Calculated properties

We ran rev-vdW-DF2 on the splitting of COOH* into CO* and OH* on the Ni2Al3(10-11) surface with aluminum as the outermost layer and found that its d_TS(C-O), breaking bond is 1.53 Å, its TS imaginary mode frequency with a frozen slab (absolute value) is 114 cm-1, its net QTAIM charge on the adsorbate in the transition state is -1.14 e and its zero-point energy contribution to the forward activation barrier is -0.06 eV.
When Ti_{Al}-C_{N} in wurtzite aluminum nitride (P6_3mc) (Cs-symmetric defect, net charge -1) is calculated with PBEsol at r2SCAN's lattice, the average C–Al bond length over 3 bonds to the defect C is 1.911 Å.
When a single Zr adatom on Al(110) is calculated with transition-state theory on PBEsol with r2SCAN+rVV10's prefactor (remark: the same calculation in r2SCAN+rVV10 missed its lab check on barriers; the adatom is metastable, as it's lower once it enters or rearranges the surface; the prefactor is assumed, and may be tenfold off; only a scale, as the barrier is under 3 kT), the per-path rate constant for adatom exchange with a surface atom at 25 °C is 2.2e+11 s⁻¹, the per-path rate constant for adatom exchange with a surface atom at 100 °C is 3.9e+11 s⁻¹, the per-path rate constant for adatom exchange with a surface atom at 250 °C is 7.2e+11 s⁻¹ and the per-path rate constant for adatom exchange with a surface atom at 400 °C is 1e+12 s⁻¹.
When H adsorbed on the Al/Rh-terminated (110) surface of RhAl with 6.9 preadsorbed Cl atoms per nm² (lateral cell area: 1.01 nm²) is calculated with rev-vdW-DF2, the shortest H–Rh bond length between adsorbate and surface is 1.80 Å and the shortest H–Al bond length between adsorbate and surface is 1.91 Å.
We ran PBEsol ΔSCF on r2SCAN+rVV10 geometries on a Zr atom (bonded to 3 N and 5 C, and to 2 O of the surface) of intact adsorbed ZrCp(NMe2)3 on bare monoclinic HfO2(-111) (coverage 0.76 per nm²) (remark: not checked against measurements; less sure for a transition metal in a compound) and found that its zirconium 3d5/2 core-level binding-energy shift relative to gas-phase CpZr(NMe2)3 Zr bonded to 3 N and 5 C is 0.73 eV.
We ran DD-r2SCAN on the Mn_{In} defect in cubic indium oxide (6-fold O-coordinated In site, mean distance 2.19 Å, total magnetic moment 3 μB for q = +1 and 4 μB for q = 0, metastable configuration for q = +1) and found that its (+1/0) donor level above the valence band is 1.79 eV and its (+1/0) donor level below the conduction band is 1.73 eV.
We ran r2SCAN+rVV10 on rev-vdW-DF2 geometries on an ordered monolayer of the carboxylic acid C12H25NO2 (R-COOH → RCOO* + H*, R = 11-aminoundecyl, H* on a surface anion) on clean GaN(10-10) surface (2.43 molecules per square nanometre, with 2 in the computational cell) (remark: this kind of calculation missed its lab check; such changes were mostly too negative) and found that its coating-induced vacuum level shift without band bending is -1.23 eV.
We ran HSE on a Si DB (3 C back-bonds) with N on the Si site, Al2O3/4H-SiC(0001) near-interface (distance from interface 1 0.9 Å, within 4H-SiC, (0001) Si-face in contact with Al2O3) (remark: one site in one model; this method missed its lab check) and found that its trap energy E_T − E_V for the +1/0 transition, with E_V of 4H-SiC is 0.86 eV.
When Ca on Al's site in α-Al2O3 (R-3c) (charge +1, spin 1, about C1 symmetry, nucleus: Al with 6 O at 1.80 to 2.16 Å, 2.16 Å from the atom with the most spin) is calculated with HSE (remark: the isotropic part lacks core polarization), the smallest-magnitude principal value of the ²⁷Al hyperfine tensor is -11.4 MHz, the intermediate-magnitude principal value of the ²⁷Al hyperfine tensor is -12.1 MHz and the principal ²⁷Al hyperfine coupling of largest magnitude is -12.4 MHz.
When a Ga atom (bonded to 5 O at 1.87 to 2.09 Å) (the higher in coupling of 2 such) in amorphous Ga2O3 (defect-free, quenched sample 6) is calculated with LAK on r2SCAN geometries (remark: such values missed their lab check; a learned potential made the glass), the ⁷¹Ga C_Q is 22.3 MHz.
When O vacancy with added H near the amorphous ZrO2/amorphous Al2O3 interface (at a depth of 0.1 Å in amorphous Al2O3 from interface 1) is calculated with HSE (remark: one site in one model; not checked against measurements), the energy released on binding a free H atom, with the defect in charge state -1 both before and after is 3.16 eV and the H binding energy with E_F at the conduction band edge of a-ZrO2 (free-atom reference, positive = bound) is 3.16 eV.
When the fourth transition state in the aqueous cleavage of the Zr-O bond of Zr(OH)F2-OZr(OH)3 (a cluster model of ZrO2) by H2O2 (keeping its O-O bond) (3 further explicit waters, etchant at 1 mol/L, a path on which the metal first binds the new group; at this point: Zr-O breaks) is calculated with ωB97M-V/SMD//B3LYP-D4, the Zr–O(leaving group) Wiberg bond index is 0.09, the intrinsic atomic orbital partial charge on the central zirconium atom is 1.79 e and the IAO charge q(O) of the leaving atom is -0.84 e.
We ran rev-vdW-DF2//r2SCAN+rVV10 on the reaction Al* + 3 F* + 3 HCOOH(g) → Al vacancy + Al(HCOO)3(g) + 3 HF(g) at a top Al atom (originally bonded to 5 F) on (11-20) surface of α-AlF3 (A = 1.39 nm² per surface cell) (remark: r2SCAN+rVV10 missed its lab check on which materials etch) and found that its overall reaction energy per atom removed is 3.54 eV.
We ran binary-encounter-Bethe (BEB) theory on G0W0 levels//ωB97X-D3(BJ) on gaseous Ga(tBu)2 (name: bis(tert-butyl)gallium) (remark: not checked against measurements) and found that its k_ion (Maxwellian electrons, k_BT = 2 eV) is 1.3e-15 m³/s, its k_ion (Maxwellian electrons, k_BT = 3 eV) is 7.6e-15 m³/s, its k_ion (Maxwellian electrons, k_BT = 5 eV) is 4.2e-14 m³/s and its k_ion (Maxwellian electrons, k_BT = 10 eV) is 2e-13 m³/s.
When BHOC(CH3)(CHC(CH3)(O)) on Ir(100) is calculated with r2SCAN+rVV10//rev-vdW-DF2 (remark: the same calculation in rev-vdW-DF2 missed its lab check), the formation energy ΔE_f with respect to gaseous BH3, H2O, CH4 and H2 is 1.50 eV.
When a single Fe adatom on the Zr(0001) surface is calculated with transition-state theory on r2SCAN+rVV10 with PBEsol's prefactor (remark: this method missed its lab check on barriers; the adatom is metastable, as it's lower once it enters or rearranges the surface; functionals disagree on its spin; the slab's magnetism may be an artefact; only a scale, as the barrier is under 3 kT), the single-path hopping rate in the most favourable direction at 250 °C is 2e+11 s⁻¹ and the single-path hopping rate in the most favourable direction at 400 °C is 3.7e+11 s⁻¹.
We ran r²SCAN on a Ga atom (bonded to 4 O; 3.10 Å from the defect) at an O vacancy holding one H (charge -1; as H on metal; the missing O was bonded to 2 In, 1 Ga and 1 Zn; nearest metals In at 1.7 Å, Ga at 2.0 Å, In at 2.4 Å, Zn at 2.7 Å and Zn at 3.4 Å) in underdense amorphous InGaZnO4 of density 4.75 g/cm³ (remark: not checked against measurements; a learned potential made the glass; it may ionize in a larger cell; metals trap two of the electrons, and in HSE06 such forms are almost never as stable as charge +1; without the cell's charged background, about 0.2 eV higher per unit of positive charge; with the core hole its sign may differ) and found that its initial-state ΔBE(Ga 1s) vs. the Ga mean in the defect-free film is -0.24 eV and its initial-state Ga 1s core-level shift (CLS) from the same atom's binding energy in the pristine structure is 0.15 eV.
When the gas-phase reaction Ir(hfac)(CO)2 + CH3OH → Ir(CH3O)(CO)2 + Hhfac (Hhfac: hexafluoroacetylacetone (enol), hfac: hexafluoroacetylacetonate) is calculated with PW6B95-D3(BJ)//ωB97X-D3(BJ) (remark: the same calculation in ωB97M-V missed its lab check on transition metals' reaction enthalpies), the ΔH of reaction at 298 K is 145.1 kJ/mol.
We ran r2SCAN+rVV10 on a metal-ferroelectric-metal stack of (001)-oriented P4mm PbTiO3 and Au(001) electrodes at zero bias (16 cation planes thick, ending in TiO2 below and PbO above, fcc Au strained to fit the film, abrupt single-domain model, polarized toward the top interface, at the interface that the polarization points toward) (remark: not checked against measurements; the electrode is strained by up to 5.7%) and found that its interface distance d from the film's terminal cations to the electrode's first atomic layer is 2.75 Å, its electrode rumpling (first atomic layer) is 0.08 Å, its net Bader charge on the half of the electrode adjacent to the interface is -1.88 e/nm², its mean QTAIM charge of the outermost O atoms in the film is -1.17 e and its height of the film's outermost O atom relative to its last cation plane is -0.40 Å.
When a Ga atom (bonded to 4 O at 1.78 to 1.90 Å) (the lower in coupling of 2 such) in amorphous GaZnO_x (Ga/Zn = 2/1) (undefected host, quenched structure no. 7) is calculated with r2SCAN with semicore states (remark: such values missed their lab check; a learned potential made the glass), the ⁷¹Ga C_Q is -20.1 MHz.
When Ga at the Si site near the SiO2-on-GaN polar-face interfaces (depth 2.0 Å in a-SiO2 from interface 2 with the N face (000-1) of GaN, site with 1 N and 3 O neighbours) is calculated with TASK (remark: one site in one model; shallow levels aren't counted), the charge state with minimum formation energy at the GaN VBM is 0.00 e and the lowest-energy charge state with the Fermi level at the GaN CBM is -1 e.
When aqueous H3PO4 cleaving the Si-O bond of Si((CH2)3NH2)(OH)2-OSiH3 (low-k film or silane monolayer, cluster model) (with 3 extra explicit water molecules and 1 M etchant, via an associative route) is calculated with r2SCAN-D4/SMD//B3LYP-D4 (remark: this method missed its lab check), the G(reactant complex) − G(separated reactants) at 25 °C is -30.0 kJ/mol, the Gibbs free energy of the intermediate (adduct) relative to the separated reactants at 25 °C is 10.5 kJ/mol, the ΔG_TS2 (Si-O breaking + H transfer, T = 25 °C, relative to the free reactants) is 24.1 kJ/mol and the G(product complex) − G(separated reactants) at 25 °C is -30.1 kJ/mol.
We ran HSE on Sc_{Si}-F_{C} in 4H-silicon carbide (4H polytype, charge -1, spin 1/2, on the hexagonal site of Si and the quasi-cubic site of C, about Cs symmetry, nucleus: Si with 4 C at 1.84 to 1.89 Å, 5.16 Å from the atom with the most spin, mean of 2 alike) (remark: the isotropic part lacks core polarization) and found that its ²⁹Si isotropic hyperfine coupling constant is -8.91 MHz and its axial component b of the ²⁹Si hyperfine tensor (A∥ = a + 2b) is -0.99 MHz.
When a Zn atom (bonded to 4 O; 3.50 Å from the defect) at interstitial H (charge +1; as a hydroxyl; nearest metals Zn at 2.4 Å, Zn at 2.5 Å, In at 2.7 Å, In at 2.7 Å and Zn at 3.0 Å) in amorphous InZnO_x (In/Zn = 1/2) is calculated with LAK on r2SCAN geometries (remark: such values missed their lab check; a learned potential made the glass), the ⁶⁷Zn C_Q is -20.3 MHz.
We ran HSE06+D3(BJ) on Mo at the Si site near the interface of a-SiO2 on ML MoS2 (at a depth of 4.2 Å in amorphous SiO2 from interface 2, 4-fold coordinated by O) (remark: one site in one model; shallow levels aren't counted) and found that its stable charge q (E_F at the ML MoS2 VBM) is 1 e and its net charge of the most stable defect state when the Fermi level is aligned with the CBM of the MoS2 monolayer is 0.00 e.
When the etch step COF2(g) → COF (on 1 O and 1 Zr) + F (on 2 Zr), with the surface's Zr-O and Zr-O formed, and Zr-O parted (COF2 breaking its C-F bond) on clean (001)-oriented slab of monoclinic ZrO2 (A = 1.07 nm² per surface cell) is calculated with rev-vdW-DF2//r2SCAN+rVV10 (remark: not checked against measurements; the surface is metastable, as it has a lower form), the ΔE_ads before reaction (negative if bound) is -0.49 eV and the reaction energy relative to the separated reactants is -3.28 eV.
We ran HSE on Te_{Si}-Sb_{Si} in diamond cubic silicon (Fd-3m) (charge 0, spin 1/2, about C3v symmetry, nucleus: Si with 4 Si at 2.36 Å, 4.46 Å from the atom with the most spin, mean of 3 alike) (remark: the cell is far too small for this state; the isotropic part lacks core polarization) and found that its weakest principal silicon-29 hyperfine coupling is -21.3 MHz, its intermediate-magnitude principal value of the ²⁹Si hyperfine tensor is -21.6 MHz and its largest-magnitude principal component of A(²⁹Si) is -21.8 MHz.
When inward migration of B at the RuAl(100) surface with Al termination (starting at the energetically preferred surface site and ending at the preferred site in the first 2.15 Å below the surface, 1.4 B atoms/nm²) is calculated with rev-vdW-DF2 (remark: not checked against measurements; not the effective barrier, as the route passes a lower minimum that would trap the atom), the energy of the saddle point relative to the starting site, without zero-point energy is 0.69 eV.
We ran RPBE//rev-vdW-DF2 on the net deposition reaction 5 TiI4(gas) + 4 SiCl4(gas) + 18 H2(gas) = Ti5Si4(solid) + 16 HCl(gas) + 20 HI(gas) (remark: this method missed its lab check, putting depositions too far uphill) and found that its ZPE-uncorrected reaction energy (electronic energies only) is 25.92 eV, its Gibbs reaction energy at 200 °C, all gases at 1 bar each is 18.72 eV, its Gibbs reaction energy at 300 °C, all gases at 1 bar each is 17.32 eV and its Gibbs reaction energy at 400 °C, all gases at 1 bar each is 15.95 eV.
We ran r²SCAN on P at an Ru site in a-Ru46W28N26 (site-averaged) (remark: not checked against measurements; a learned potential made the glass; only 1 site gave a value; sites were chosen for an easy hop of the host's atom) and found that its activation barrier for a jump into an adjacent vacant Ru site is 0.69 eV.
We ran HSE06 ΔSCF on r2SCAN+rVV10 geometries on a surface Ga atom (bonded to 3 As, and to Cl of the adsorbate; 0.4 Å below the adsorbate-free surface's top heavy atom; one of 2 alike) beside intact adsorbed TiCl4 on clean GaAs(110) (surface coverage 0.74 nm⁻²) (remark: its lab check passed, but had no case like this; its calibration, in a metal, may not carry over) and found that its E_B(Ga 2p3/2) (adsorbate-free surface E_vac = 0, calibrated to one experimental line) is 1122.19 eV.
We ran rev-vdW-DF2//r2SCAN+rVV10 on the etch step (*CH2)SiF(CH3)2 + HF(g) + H2O(g) → *CH3 + H2O(g) + SiF2(CH3)2(g) (HF breaking the last Si-C back bond, with H2O as the proton's relay) on α-cristobalite SiO2(101) at a single-silanol coverage of 4.9 groups/nm² (1.63 nm² slab model) (remark: not checked against measurements) and found that its E(slab with both reactants co-adsorbed) − E(slab) − ΣE(isolated molecules) is -1.28 eV, its energy of reaction for infinitely separated reactants and products is -1.04 eV, its ΔE_rxn (separated reactants → separated products, best site found) is -1.10 eV, its final-state energy relative to the separated reactants (products still adsorbed) is -2.05 eV and its combined desorption energy of the two volatile products is 1.01 eV.